Simulation summary

gallium monoxide in Immm, #71, under 4 GPa; GW (G0W0@HSE06); computed Eg: 4.3 eV
Na5H4F in R-3m; PET-MAD-S 1.6 (machine-learned potential); Hill shear modulus: 23.38 GPa; aggregate Young's modulus Y (VRH): 53.20 GPa; elastic stiffness c11: 56.15 GPa; elastic stiffness c12: 8.45 GPa; elastic stiffness c13: 8.70 GPa; elastic stiffness c33: 56.21 GPa
BeRbK3As2 in R3m, #160; r²SCAN+D3(BJ); total (electronic + ionic) dielectric constant: 8
YNaK2I6 in R3, #146; PET-MAD-S 1.6 (machine-learned potential) (remark: without LO-TO splitting); highest phonon wavenumber at q = 0 (without LO–TO splitting): 152 cm-1
Sc3GeTe2 in P-3m1, #164; PET-OMAD-S (machine-learned potential); volume: 23 Å³/atom
PdNbSi in I4mm, #107; AM05; volume: 15 Å³/atom
PtClBr3 in Cc, #9; r²SCAN; hole eff. mass (directional harmonic avg.): 1.755 m_0
YAl2 in P6/mmm; r²SCAN-L (remark: doubtful); near-Fermi-level density of states (DOS, window half-width ≈ 0.2 eV): 0.388 states/eV per atom
Y2Ag in P4/mmm, #123; PBEsol; wavenumber of the lowest-lying optical phonon at the Brillouin zone centre (negative if imaginary): 62.46 cm-1; e-ph resistivity at 300 K (I ∥ ab): 31.93 μΩ-cm; c-axis electron-phonon resistivity at 300 K: 114.2 μΩ-cm; electron-phonon interaction constant lambda: 0.455; electron mean free path at 300 K: 3.766 nm
Al3Co6CrV2 in Immm, #71; r²SCAN+rVV10; magnetization M: 0.6 μ_B/atom
Ga2CuAgTe3S in Cm, #8, (001) biaxial strain, ε∥ = +3%, ε⊥ = 0; r²SCAN; strain-induced change in total energy: 16.39 meV atom⁻¹; average in-plane stress (tensile positive): 3.090 GPa
AlGa2AuBa in I-4m2, #119; HSE06; heat of formation: -0.5 eV atom⁻¹